Calculated properties

At the r2SCAN meta-GGA level, O vacancy decorated with 2 H atoms near the amorphous HfO2/amorphous In2O3 interface (within non-crystalline In2O3, 1.3 Å from interface no. 1) (remark: one site in one model; shallow levels aren't counted; the passivant doesn't stay bonded at the defect; a nearby site is lower; a lower state of another sort isn't counted) shows a stable charge across the gap of amorphous In2O3 of 4 e.